Computed values

Formula; Space group; System; Functional; Result
Ruddlesden-Popper Sr3Fe2O6; I4/mmm; +2.4% biaxial strain in the (110) plane, other dimensions held; PBE; "largest local spin magnetic moment μ_spin 3.521 μ_B; strain-induced change in total energy 11.57 meV/atom; mean in-plane normal stress in the tension-positive convention 5.503 GPa"
PtPdNi2Si4; Pm, #6; +2% (010) biaxial strain; PW91; calculated Eg 0.00 eV
EuScAl8; C2/m, #12; ε = -2.25% along [010], all other strain components zero; LDA; "mean nearest-neighbour (NN) spacing 2.626 Å; minimum first-shell coordination distance d_min of Eu 3.196 Å; maximum distance from Eu to its first-shell neighbors 3.603 Å"
MgSnBi2; R3m, #160; -; PET-MAD-S 1.6 (machine-learned potential); "c44 7.71 GPa; Poisson's ratio (Voigt–Reuss–Hill average) 0.352; polycrystalline longitudinal elastic wave velocity vl 2.591 km s⁻¹; vt (polycrystal) 1.239 km s⁻¹; Debye temperature from elastic constants 124.0 K"